{"formula": "spinel MgV2O4", "sg": "Fd-3m", "case": "+0.8% uniaxial strain along [001]", "xc": "PBEsol+SOC", "remark": "not the ground state", "net magnetic moment μ [μ_B/atom]": 0.55}
{"formula": "LaMn2AlGaC", "sg": "P4mm, #99", "xc": "MS-PBEl", "net magnetic moment μ [μ_B/atom]": 0.34}
{"formula": "FeCo3Pt2", "sg": "P2/m, #10", "xc": "DFT (LDA)", "net magnetic moment μ [μ_B/atom]": 1.37}
{"formula": "CsVTe2", "sg": "C2/c, #15", "xc": "v2-sregTM", "net magnetic moment μ [μ_B/atom]": 0.50}
{"formula": "K2FeGeTe4", "sg": "I-42m, #121", "xc": "DFT-HSE06", "remark": "doubtful: the cell isn't fully relaxed", "net magnetic moment μ [μ_B/atom]": 0.50}
{"formula": "1T-VSe2", "sg": "P-3m1, #164", "case": "biaxially strained by +1.6% in the (0001) plane, cell otherwise fixed", "xc": "SCAN", "net magnetic moment μ [μ_B/atom]": 0.35}
{"formula": "CoRuAu2", "sg": "I-4m2, #119", "xc": "r2SCAN+SOC", "net magnetic moment μ [μ_B/atom]": 1.04}
{"formula": "ScMnAsO", "sg": "P4/nmm, #129", "case": "(001) plane strained biaxially by -0.5%", "xc": "r2SCAN+rVV10", "net magnetic moment μ [μ_B/atom]": 0.84}
{"formula": "Cs2KMoF6", "sg": "Fm-3m", "xc": "HSEsol", "net magnetic moment μ [μ_B/atom]": 0.30}
{"formula": "La2Co4AsP3", "sg": "Amm2, #38", "xc": "BLYP", "net magnetic moment μ [μ_B/atom]": 0.25}
{"formula": "Co2Pd5Pt", "sg": "I4/mmm, #139", "xc": "DFT-r2SCAN", "net magnetic moment μ [μ_B/atom]": 0.82}
{"formula": "Gd2Co2Si3Ge3", "sg": "C2, #5", "xc": "DFT-HSE06", "net magnetic moment μ [μ_B/atom]": 1.39}
{"formula": "SrEuCu2As2", "sg": "P-3m1, #164", "case": "with the lattice vectors of SrCaCu2As2", "xc": "PBEsol+SOC", "net magnetic moment μ [μ_B/atom]": 1.16}
{"formula": "TiNbO4", "sg": "I-4m2, #119", "xc": "AM05", "net magnetic moment μ [μ_B/atom]": 0.10}
{"formula": "Fe2Pt3Co", "sg": "C2/m, #12", "xc": "DFT-r2SCAN", "net magnetic moment μ [μ_B/atom]": 1.65}
{"formula": "La2CoNiO6", "sg": "R-3, #148", "xc": "optB88-vdW", "net magnetic moment μ [μ_B/atom]": 0.22}
{"formula": "Pd6FeCoAg4", "sg": "I4/mmm, #139", "xc": "DFT-PBEsol", "remark": "not the ground state", "net magnetic moment μ [μ_B/atom]": 0.51}
{"formula": "Fe6Ni3SiGe2", "sg": "Imm2, #44", "xc": "DFT-r2SCAN", "net magnetic moment μ [μ_B/atom]": 1.37}
{"formula": "Heusler GdCu2In", "xc": "r2SCAN+SOC", "net magnetic moment μ [μ_B/atom]": 1.79}
{"formula": "Ir10CoNi", "sg": "I4/mmm", "xc": "TASK", "net magnetic moment μ [μ_B/atom]": 0.31}
{"formula": "Cu2MnSiSe4", "sg": "I-42m, #121", "xc": "DFT-HSE06", "net magnetic moment μ [μ_B/atom]": 0.62}
{"formula": "CoPdCu", "sg": "Imm2, #44", "xc": "DFT (LDA)", "net magnetic moment μ [μ_B/atom]": 0.66}
{"formula": "MgPt2Ni", "sg": "Cmmm, #65", "case": "applied [010]–[100] shear of +4.5%", "xc": "DFT-r2SCAN", "net magnetic moment μ [μ_B/atom]": 0.28}
{"formula": "Pd3RhCo6", "sg": "Amm2, #38", "xc": "BEEF-vdW", "net magnetic moment μ [μ_B/atom]": 1.22}